DFT results

β-Y2Si2O7 (110), 5.4 Å slab by HSE06@PBE → CBM depth below vacuum 2.1 eV
PbBrCl, sheet by HSE06 → CBM depth below vacuum 4.0 eV
MgTe (magnesium telluride) in F-43m, no. 216, (110) slab, 6.9 Å slab by PBEsol+SOC → CBM depth below vacuum 3.4 eV
ZrO2 (zirconium oxide) in Pca21, no. 29, (100) slab, 8.0 Å slab by PBE → CBM depth below vacuum 3.4 eV [expt.: ZrO2 (phase not stated): electron affinity = 2.5 eV]
LaBC (100) in I4mm, no. 107, 9.9 Å slab by LDA+SOC → CBM depth below vacuum 2.2 eV
Ag2CO3 in P21/m, (001) surface, 4.9 Å film by PBEsol → CBM depth below vacuum 4.3 eV
SnGe in R-3m, (0001) surface, 21.5 Å film, hydrogen-capped by PBE → CBM depth below vacuum 4.6 eV
GaAlAs2 (gallium aluminum arsenide) in Pmn21, no. 31, (100) slab, 8.1 Å slab by PW91 → CBM depth below vacuum 3.9 eV
In3NPAs (010) in Cm, no. 8, 8.1 Å slab by PBE → CBM depth below vacuum 4.3 eV
WMoTeS3, two-dimensional (2D) nanosheet by PBE (remark: doubtful) → CBM depth below vacuum 4.7 eV
ZnSiN2 (11-20) in P3m1, no. 156, 7.7 Å slab by PBE0@PBE → CBM depth below vacuum 3.4 eV
LiZnP in F-43m, (110) surface, 6.1 Å film by WC → CBM depth below vacuum 3.5 eV
zinc-blende AlAs (110), 10.1 Å slab by PBEsol+D3 → CBM depth below vacuum 4.5 eV [expt.: AlAs (zincblende, F-43m): electron affinity = 3.5 eV (298 K)]
HfPtS2Se2 (110) in Imm2, no. 44, 5.3 Å slab by HSE06+D3(BJ)-ATM → CBM depth below vacuum 5.2 eV
InGaSSe in R3m, no. 160, two-dimensional (2D) nanosheet, 2L by r2SCAN+rVV10 (remark: doubtful) → CBM depth below vacuum 4.4 eV
α-quartz GeO2 in P3221, (0001) surface, 5.8 Å film by PBE → CBM depth below vacuum 6.2 eV